First-principles data

When an O atom (bonded to 4 In; 2.80 Å from the defect) at an O vacancy (charge +2; the missing O was bonded to 3 In and 1 Ga; nearest metals In at 2.3 Å, Ga at 2.4 Å, In at 2.5 Å, In at 3.2 Å and Ga at 3.5 Å) in indium gallium oxide (amorphous, 2 In per 1 Ga) is calculated with LAK on r2SCAN geometries (remark: such values missed their lab check; a learned potential made the glass), the ¹⁷O quadrupolar coupling constant C_Q is -3.32 MHz. We ran harmonic transition-state theory on rev-vdW-DF2 on the step SiH4* + Br* → SiH3* + HBr* on Mo5Si3(110) with Si termination (remark: this method missed its lab check on barriers) and found that its lg(kf/s⁻¹) at 200 °C, site-normalised, unit coverages is -5.1, its lg(kf/s⁻¹) at 300 °C, site-normalised, unit coverages is -1.8, its lg(kf/s⁻¹) at 400 °C, site-normalised, unit coverages is 0.5 and its log10(k_rev/s⁻¹) at 300 °C, per site at unit coverages is 8.1. When Cd adatom on a free-standing InSe monolayer containing a single top-layer Se vacancy is calculated with rev-vdW-DF2 on r2SCAN+rVV10 geometries (remark: not checked against measurements), the Eb(top→bottom) through the sheet, referenced to the landing site is 1.29 eV and the permeation barrier through the sheet from the lower side, relative to the adsorption site where the atom lands is 1.18 eV. When a free-standing (100) film of 8 cation layers cut from tetragonal (P42/nmc) Hf0.5Zr0.5O2 (indexed on a 3.6 × 3.6 × 5.2 Å cell, Hf and Zr in alternate planes, with 5 H2O taken up on each face per 37 Å² cell) is calculated with r2SCAN+rVV10 (remark: not checked against measurements; it may have no barrier to the lower form; only metastable), the distance between cation planes 1 and 2, counting inward from the surface (average of top and bottom faces) is 1.678 Å, the distance between cation planes 2 and 3, counting inward from the surface (average of top and bottom faces) is 1.853 Å, the distance between cation planes 3 and 4, counting inward from the surface (average of top and bottom faces) is 1.752 Å and the distance between cation planes 4 and 5, counting inward from the surface (average of top and bottom faces) is 1.831 Å. When the band of the scissor of AsH2 bonded to Ge (one mode per cell) at the reacting site after the step AsH3(g) → AsH2* + H* (at the two atoms of one dimer (bare Ge and bare Ge)) on clean Ge(001)-2×1 (2.6 nm² cell) is calculated with r2SCAN+rVV10 (remark: not checked against measurements; the product may have lower forms), the IR intensity per cell from the dynamic dipole normal to the surface is 0.4 km/mol. We ran transition-state theory on r2SCAN+rVV10 on the reaction Si-H + HCl → Si-Cl + H2 of one molecule with one Si-H bond in SiN:H (Si-rich, amorphous, H content 13 at.%, model Si52N56H16) (at one 1.5 Å bond picked for a low transition state and for a low product, with the attacked Si bonded to 1 H, 2 N and 1 Si, and the leaving H to 1 Si) (remark: not checked against measurements; the glass is a bond-switching model; no tunnelling or back reaction) and found that its base-10 logarithm of the ZPE-inclusive rate prefactor in s⁻¹ at 900 °C is 13.5. We ran PBEsol on r2SCAN geometries on an added Ga atom in a-Ta3N5 (EF = Eg/2 above the VBM) (remark: not checked against measurements; a learned potential made the glass) and found that its equilibrium charge state is 3 e. We ran CCSD(T)//ωB97X-D3(BJ) on the gas-phase ion-pair formation e⁻ + FeCp(NH2) → FeCp⁺ + NH2⁻ + e⁻ (remark: not checked against measurements) and found that its 0 K thermochemical threshold energy is 9.68 eV. We ran r2SCAN on an H atom (neighbours Zn at 1.58 Å (which has 3 O); nearest O at 2.69 and 2.85 Å) at an O vacancy holding one H (charge -1; as H on metal; the missing O was bonded to 2 In and 2 Zn; nearest metals Zn at 2.1 Å, In at 2.2 Å, In at 2.3 Å, Zn at 2.8 Å and Zn at 3.0 Å) in indium zinc oxide (amorphous, 1 In per 3 Zn) (remark: such values missed their lab check, which had only other elements; a learned potential made the glass; it may ionize in a larger cell; metals trap two of the electrons, and in HSE06 such forms are almost never as stable as charge +1) and found that its nuclear quadrupole coupling constant C_Q of ²H is 0.064 MHz and its η (EFG) is 0.06. We ran r2SCAN+rVV10//rev-vdW-DF2 on Co(Me-amd)2 adsorbed on Si-terminated CoSi2(111) precovered with 8.1 H per nm² (1.49 nm² cell, Me-amd: N,N'-dimethylacetamidinate) (remark: the same calculation in rev-vdW-DF2 missed its lab check on clean surfaces; it may split as it lands; the layer has a lower arrangement that the search missed; may be bound too weakly, as this method favours another spin) and found that its surface binding energy of the adsorbate, Eb (negative if bound) is -4.13 eV. We ran ωB97X-D3(BJ) on an intermediate of the gas-phase protolysis PtF6 + CH3OH → Pt(CH3O)F5 + HF (triplet, whose only reacting bonds are the old Pt-F and the new H-F) and found that its Pt–F separation for the bond that undergoes scission in the reaction is 2.14 Å, its bond order (Mayer) of the Pt–F bond broken on going from reactants to products is 0.30, its H–O separation for the bond that undergoes scission in the reaction is 6.44 Å, its bond order (Mayer) of the H–O bond broken on going from reactants to products is 0.00, its Pt–O distance (bond formed in the reaction) is 5.31 Å and its Mayer bond order (MBO) of the Pt–O bond created during the reaction is 0.00. We ran r2SCAN-D4//ωB97X-D3(BJ) on gaseous Fe(CO)4(PMe3) (name: tetracarbonyl(trimethylphosphine)iron) (remark: not checked against measurements; the double hybrid and the other functionals disagree) and found that its vertical ionization energy is 7.72 eV, its adiabatic ionization energy is 7.12 eV and its adiabatic electron affinity EA_ad (anion fragments into a weakly bound complex) is 0.53 eV.